Simulation summary

Within r²SCAN, an O atom (neighbours Ga at 1.79 Å (which has 4 O), In at 2.11 Å (5 O), In at 2.12 Å (6 O)) in amorphous In-Ga mixed oxide with a molar In-to-Ga ratio of 1:1 (sample 5, generated by quenching, no defect introduced) (remark: not checked against measurements; a learned potential made the glass) is found to have an initial-state O 1s core-level shift (CLS) from the mean O binding energy in the defect-free film of -0.21 eV.
Within HSE06 on r2SCAN geometries, the recoil ejection of AlF from the surface of α-Al$_2$O$_3$(0001), initially bare, with O replaced by 2 F at 7.3 per nm² (outward-normal kick to the whole AlF group incl. shared ligands, 2 Al-O, 3 Al-F and 1 F-Al bonds to the surface, Al 1.30 Å below the highest atom, 1.37 nm² cell, 0 K) (remark: not checked against measurements) is found to have a single-point removal energy of neutral AlF with no geometry optimization of 13.90 eV.
nonpolar orthorhombic HfO$_2$ (space group Pbcn) containing uncompensated V_O on 1.56% of the O sites (Hf$_{32}$O$_{63}$ supercell in its lowest-energy orientation, clamped to the 0% biaxially strained (001) plane of the polar phase) was studied in r2SCAN+rVV10, where its cell volume normalized per cation site equals 36.73 Å³ and its mean in-plane stress (tensile positive) equals 4.8 GPa.
Within HSE06, interstitial Ni in ZrSiO4 (I41/amd) (in the lowest form on its migration path) (remark: not checked against measurements) is found to have a V$_{rel}$ (q = +2, E$_F$ = VBM) of 7.7 Å³ and a charge-state +2 relaxation volume, Fermi level pinned to the conduction band edge of 16.5 Å³.
A C atom (bonded to 3 C) of intact adsorbed Pt(MeCp)Me3 on Ge(100)-p(2×2) (clean, buckled dimers) (surface coverage 0.78 nm⁻²) was studied in r2SCAN ΔSCF on r2SCAN+rVV10 geometries (remark: not checked against measurements; partly dissociated, with a bond stretched by over 18%; at best metastable, as a reacted form is lower; less sure, as electrons probably drifted into a level that the hole pulls down), where its core-level C 1s binding-energy shift (relative to C bonded to 3 C and Pt in gaseous Pt(MeCp)Me3) equals -1.25 eV and its final-state (screening) part of the C 1s shift (relative to C bonded to 3 C and Pt in gaseous Pt(MeCp)Me3) equals -1.68 eV.
Within HSE06 (partly with r2SCAN force constants) + T-matrix and Boltzmann transport, a K-on-C substitution in 4H-silicon carbide (4H phase, 1×10²⁰ defects/cm³ on C h sites, +1 charge state, spin moment 2 μ$_B$ each, excluding scattering by free carriers, isotropic average) (remark: the same calculation in r2SCAN missed its lab check on dopants that give free carriers; the defect's scattering is probably a little low; leaves out scattering by the defect's spin or reorientation; from a small supercell, whose images affect the defect strongly) is found to have a LTC at 300 K with the defect modelled solely by changes in interatomic force constants of 200 W/m-K.
ruthenium metal (Fm$\bar{3}$m) (under (111)[$\bar{1}$$\bar{1}$2] shear, all other stress components relaxed) was studied in r²SCAN (remark: past the first instability in r2SCAN), where its strain normal to the shear plane at 28% shear strain equals 4.4 %.
the gas-phase ligand exchange Rh(Me-amd)(CO)2 + Al(CH3)3 → Rh(CH3)(CO)2 + Al(Me-amd)(CH3)2 (Me-amd: N,N'-dimethylacetamidinate) was studied in ωB97X-D3(BJ), where its Δ$_r$S(298 K, 1 bar) equals 12.6 J/(mol K) and its ΣZPE(products) − ΣZPE(reactants) equals 0.2 kJ mol⁻¹.
Within HISS, P on Si's site with added H near the interface of nitrided SiO2 on the polar faces of 4H-SiC (depth 5.8 Å into 4H-SiC measured from interface 1, the (0001) Si face of 4H-SiC facing nitrided SiO$_2$) (remark: one site in one model; a metastable level in HSE06; the same calculation in HSE06 missed its lab check) is found to have an E$_t$ − E$_v$ (+1/0), 4H-SiC of 1.51 eV.
Within HSE06 on r2SCAN geometries, an O atom (bonded to 1 Ga and 3 Zn; 3.92 Å from the defect) at an O vacancy holding two H (charge 0; as two H on metals; the missing O was bonded to 2 Ga and 1 Zn; nearest metals Zn at 1.7 Å, Ga at 2.3 Å, Ga at 2.3 Å, Zn at 3.4 Å and Ga at 3.4 Å) in amorphous Ga-Zn mixed oxide with a molar Ga-to-Zn ratio of 1:2 (remark: such values missed their lab check; a learned potential made the glass) is found to have an oxygen-17 quadrupolar coupling C_Q of -2.48 MHz.
One impact of a neutral 50 eV Ar atom on α-cristobalite SiO2(101) with 4.9 OCH3 per nm² (incident along the normal, on a line that passes 2.00 Å from H 1.9 Å above the top and 1.51 Å from H 0.6 Å above the top, slab at 0 K, depths below the host's highest atom, negative above it) was studied in r2SCAN molecular dynamics (remark: one trajectory, not a mean), where its distance from the projectile to the nearest atom at 26.2 fs equals 1.83 Å, its distance from the projectile to the nearest atom at 30.6 fs equals 2.05 Å, its distance from the projectile to the nearest atom at 49 fs equals 2.15 Å, its distance from the projectile to the nearest atom at 68.4 fs equals 1.47 Å, its distance from the projectile to the nearest atom at 117.7 fs equals 2.27 Å and its distance from the projectile to the nearest atom at 253.4 fs equals 2.66 Å.
The band of the bend of CH bonded to two C and Co (the 6th highest in wavenumber of 6 such; 4 modes per cell) at the reacting site after the step CoCp(CO)2 → Co(C5H5)(CO)* + CO* on bare (111)-oriented Ir (cell area 1.0 nm²) was studied in r2SCAN+rVV10 (remark: such values missed their lab check in r2SCAN+rVV10; the product may have lower forms), where its min. harmonic freq. in the band equals 833 cm⁻¹ and its highest harmonic frequency in the band equals 879 cm⁻¹.
Within rev-vdW-DF2, the saddle point for B diffusing into ferromagnetic Ni(111) (boron coverage 2.1 nm⁻², connecting the most favorable sites on the surface and at most 2.15 Å beneath it) is found to have a smaller of the two boron normal-mode frequencies transverse to the reaction path with the host immobilized of 303 cm⁻¹ and a ν$_⊥$(B) (higher of two modes perpendicular to the path, fixed host) of 840 cm⁻¹.
An O atom (neighbours Ga at 1.85 Å (which has 5 O), Ga at 1.89 Å (4 O), Ga at 1.90 Å (5 O); 2.39 Å from the defect) at an O vacancy (charge +2; the missing O was bonded to 4 Ga; nearest metals Ga at 2.0 Å, Ga at 2.1 Å, Ga at 2.5 Å, Ga at 2.7 Å and Ga at 3.1 Å) in a-Ga$_2$O$_3$ was studied in r2SCAN with a full core hole (remark: such values missed their lab check; a learned potential made the glass), where its O K-edge absorption onset shift relative to the same atom without the defect equals 0.51 eV and its shift of the intensity-weighted mean energy of the O K-edge absorption vs. the same atom with the defect absent equals 0.28 eV.
Within rev-vdW-DF2, the reaction Ni(CH2CHCH2)Cp(g) + 5 AlH3(N(CH3)3)(g) → NiAl3(s) + AlH2Cp(g) + AlH2(CH2CHCH2)(g) + 5 N(CH3)3(g) + 11/2 H2(g) (remark: this method missed its lab check, putting depositions too far uphill) is found to have a ZPE-uncorrected reaction energy (electronic energies only) of -0.70 eV, a reaction free energy ΔG(T = 200 °C, p$_i$ = 1 bar for each gas) of -4.99 eV, a reaction free energy ΔG(T = 300 °C, p$_i$ = 1 bar for each gas) of -5.80 eV and a reaction free energy ΔG(T = 400 °C, p$_i$ = 1 bar for each gas) of -6.63 eV.
one S atom on free-standing monolayer h-BN with a four-atom hole (one B and its three neighbours) was studied in transition-state theory on HSE06-D3(BJ) on r2SCAN+rVV10 geometries (remark: not checked against measurements; bonds of the sheet break open; only between two bound sites, not for getting free; leaving the opening costs more; rough, by a factor of ten or more; no tunnelling), where its log_10[k(25 °C)/s⁻¹] for crossing the sheet-penetration barrier from the site where it lands equals 6.6 and its log_10[k(400 °C)/s⁻¹] for crossing the sheet-penetration barrier from the site where it lands equals 10.0.
Pd on Sn's site in rutile SnO2 (P42/mnm) (charge +1, spin 1/2, about C2v symmetry, nucleus: Sn with 6 O at 2.02 to 2.27 Å, 2.27 Å from the atom with the most spin, mean of 2 alike) was studied in DD-PBE0 on HSE06 geometries, where its Voronoi spin population of the atom equals -0.005 electrons.
A surface Cu atom (bonded to O; 1.1 Å below the adsorbate-free surface's top heavy atom; one of 4 alike) beside reacted SiHMe3 (split into C3H9Si (on O) and OH (with O from the slab, with no bond to the surface)) on pristine Cu$_2$O(111) (surface coverage 0.81 nm⁻²) was studied in r2SCAN+rVV10 (remark: another termination may be more stable; the surface is metastable, as it has a lower form; includes a rearrangement of the slab; other products may be lower), where its bonded Cu–O distance equals 1.89 Å.
Within LC-ωPBE-D3(BJ)/SMD//B3LYP-D4, the breaking of the Zr-O bond by aqueous F⁻ in zirconium silicate modeled as the cluster Zr(OSiH$_3$)$_2$(OH)-OSiH$_3$ (explicit solvation by 3 extra H2O, etchant conc. 1 M, alternate mechanism to the lowest found, via initial addition of the new ligand to the metal) (remark: this method missed its lab check; the metal has fewer neighbors than in many solids, so may react far more easily than its film; the metal may hold too few waters; ωB97M-V's barriers on metals are below measured ones; forms with a further bridge, which can be much lower, were left out) is found to have a Δ‡G at 25 °C (greatest increase from the reactants or any preceding local minimum) of 79.0 kJ mol⁻¹.
Within r2SCAN ΔSCF on HSE06 geometries, a Si atom (bonded to 3 O at 1.61 to 1.64 Å and 1 Si at 2.41 Å; 1.2 Å from the defect's centre; 3.3 Å into the amorphous SiO2 from the interface) at an O vacancy (charge 0; 2.7 Å into the amorphous SiO2 from the interface) in a stack of SiO$_2$/strained-Si$_{0.5}$Ge$_{0.5}$(001) (in-plane lattice constant of Si) (remark: atoms' shifts narrowly missed their lab check; one small model of the interface; the alloy is an ordered stand-in; the frozen core made Si's shifts 12% too large in test molecules) is found to have a Si 2p binding energy shift with respect to the same atom without the defect of -0.78 eV.
Within ωB97X-D3(BJ), the transition state of the gas-phase ligand exchange ReCl5 + Al(CH3)3 → Re(CH3)Cl4 + Al(CH3)2Cl (triplet path, step 2 of 2) is found to have a r(Re–Cl) of the scissile bond of 3.61 Å, a MBO(Re–Cl) for the bond broken during the reaction of 0.10, a r(Al–C) of the scissile bond of 2.79 Å, a MBO(Al–C) for the bond broken during the reaction of 0.15, a distance between the Re and C atoms that become bonded in the reaction of 2.15 Å and a Mayer bond order for the rhenium–carbon bond established in the course of the reaction of 0.93.
Within r2SCAN + one-dimensional multiphonon theory with HSE06 coupling, Li on Ga's site next to interstitial F in wurtzite GaN (P63mc) (net spin 1 μB at charge -2 and 0 μB at charge -3) (remark: the pair isn't bound at some charges; the carrier changes its orbital on the way; such values missed their lab check badly, and real capture can be far faster) is found to have a σ$_n$(T = 300 K) for direct multiphonon capture of an electron at a defect of charge -2 of 1.3e-19 cm².
Within HSE06 on r2SCAN geometries, an O atom (bonded to 3 In and 1 Zn; 3.62 Å from the defect) at interstitial H (charge -1; as a hydroxyl; nearest metals Ga at 2.3 Å, In at 2.5 Å, Ga at 2.5 Å, In at 2.6 Å and In at 2.9 Å) in In-Ga-Zn oxide (amorphous, 3:2:1 metal atomic ratio) (remark: such values missed their lab check; a learned potential made the glass; metals trap two of the electrons, and in HSE06 such forms are almost never as stable as charge +1; includes a lasting rearrangement of the glass) is found to have an oxygen-17 quadrupolar coupling C_Q of 1.96 MHz.
gaseous Mo(CO)5(thf) (name: pentacarbonyl(tetrahydrofuran)molybdenum) was studied in ωB97X-D3(BJ), where its zero-point energy equals 4.390 eV.
Si impurity at the Sigma 11 (332) symmetric tilt boundary about [1$\bar{1}$0] in fcc Cu (solute on the Cu site 1.1 Å away from the interface plane, boundary area of 1.20 nm² per solute atom) was studied in r²SCAN (remark: this method missed its lab check), where its segregation energy relative to a substitutional site in bulk Cu (negative = favorable segregation) equals -0.08 eV.
Within optB86b-vdW on r2SCAN geometries, Na migration by the interstitial mechanism in MoP (P-6m2) (remark: not checked against measurements) is found to have a migration energy for three-dimensional diffusion of 0.83 eV and a solution energy at the highest saddle point, relative to bulk Na of 8.23 eV.
the wet-etch step in which F⁻ cleaves the Si-O bond of Si(CH$_2$NH$_2$)(OH)$_2$-OSiH$_3$, a cluster representing a low-κ film or a silane monolayer, in aqueous solution (associative attack at 1 molar etchant, with 3 more water molecules included explicitly) was studied in B3LYP-D4/C-PCM (remark: this method missed its lab check), where its ΔG at 25 °C from the lower to the upper of the two points defining the ωB97M-V barrier equals 66.8 kJ mol⁻¹.
HCOOH/hydroxylated m-HfO$_2$(001), bridging OH density 7.6 nm⁻² (coverage 0.95 per nm², reacted: split into CHO2 (on Hf) and H (on O), 1 O-H bond opened) was studied in HSE06-D3//r2SCAN+rVV10 (remark: not checked against measurements; other products may be lower), where its energy change on reactive adsorption of the gas-phase molecule (negative if exothermic) equals -1.63 eV.
Within GGA-PBEsol, Br at the Mo(001)/TiN(001) coincidence interface (one solute per 0.79 nm² of interface, lattice-matched at 8:9 surface cells with a 45° twist, mismatch strain of -0.7% and -0.7% taken up by TiN) (remark: not checked against measurements; an idealized interface, with no sites tried inside the TiN) is found to have a segregation energy at the preferred site with respect to the substitutional position in bulk Mo (negative = exothermic) of -2.44 eV.
Within harmonic transition-state theory on optB88-vdW//rev-vdW-DF2, MoO$_2$(acac)2* → MoO(acac)2* + O* on the Mo(110) surface carrying 4.6 adsorbed H per nm² (1.75 nm² cell, acac: acetylacetonate) (remark: the same calculation in rev-vdW-DF2 missed its lab check on clean surfaces' barriers; an adsorbed state may be short-lived; may be too fast, as any rise to the separated fragments isn't counted) is found to have a log10 of the forward rate constant in s⁻¹ at 200 °C of 10.6, a log10 of the forward rate constant in s⁻¹ at 300 °C of 11.0 and a log10 of the forward rate constant in s⁻¹ at 400 °C of 11.3.
Within LAK on r2SCAN geometries, an O atom (bonded to 2 Ga at 1.80 to 1.86 Å) in amorphous In-Ga-Zn oxide (In:Ga:Zn = 2:3:1) (defect-free, quenched sample 4) (remark: such values missed their lab check; a learned potential made the glass) is found to have an oxygen-17 quadrupolar coupling C_Q of -4.92 MHz.
Within HSE06 ΔSCF on r2SCAN geometries, a metal with a share of the trapped electrons at an O vacancy (charge 0) in a-In$_2$O$_3$ (remark: not checked against measurements; a learned potential made the glass; most sites may ionize in a larger cell; some sites aren't minima in HSE06; some sites include a lasting rearrangement of the glass) is found to have an In 3d ⟨ΔE$_b$⟩ over the 11 sites with bonds to 5 O (zero at the mean In binding energy of the film without defects) of -0.33 eV.